First-principles data

According to DFT (r2SCAN), PdCaF₆ (Fm-3m) has a calculated min. direct gap of 2.575 eV. At the hybrid DFT (HSE06) level, CdSr₃S₄ (Pm-3m) shows a calculated min. direct gap of 0.842 eV. According to DD-r²SCANH, Cd₂SiS₄ (I-42m) has a calculated min. direct gap of 4.372 eV. At the DFT (LDA) level, HgCd₂MgS₄ (Pm) (+1.2% [001] uniaxial strain) shows a calculated min. direct gap of 0.870 eV. At the DFT (PBEsol) level, Cs₂GeF₂Cl₄ (I4/mmm) (external pressure of 2 GPa) shows a calculated min. direct gap of 2.668 eV. According to HSE12, Hg₃CdTe₄ (I-42m) has a calculated min. direct gap of 0.518 eV. According to TPSS, AlBP2 (P3m1) (at 5 GPa) has a calculated min. direct gap of 1.601 eV. At the RS-DDH level, AlGa₂PAs₂ (Imm2) shows a calculated min. direct gap of 1.850 eV. According to DFT (LDA), CdMg₂O₃ (P-3m1) (biaxially strained by +1.6% in the (10-10) plane, cell otherwise fixed) has a calculated min. direct gap of 2.087 eV. According to DFT (r2SCAN), SnMgPb₂Te₄ (P2/m) has a calculated min. direct gap of 0.609 eV. In experiments on AlLi3P2 (orthorhombic, Cmce), the band gap is 2.75 eV (approximate value). According to DFT (r2SCAN), AlLi₃P₂ (Ibam) has a calculated min. direct gap of 2.185 eV. At the HSEsol level, Al₃NP₂ (P6₃mc) (external pressure of 5 GPa) shows a calculated min. direct gap of 0.900 eV. At the DD-RSH-CAM level, Al₅ScN₆ (P-4m2) (+0.8% (110) biaxial strain) shows a calculated min. direct gap of 4.702 eV. When GaN (P63mc) is measured, the band gap is 3.4 eV (wurtzite, at Γ). At the GW (G₀W₀@PBEsol) level, wurtzite gallium nitride (P6₃mc) shows a calculated min. direct gap of 3.125 eV. According to DD-RSH-CAM, Ga₂ScN₃ (Imm2) has a calculated min. direct gap of 4.100 eV. At the hybrid DFT (HSE06) level, tetragonal silicon disulfide (+0.5% [100] uniaxial strain) shows a calculated min. direct gap of 4.366 eV.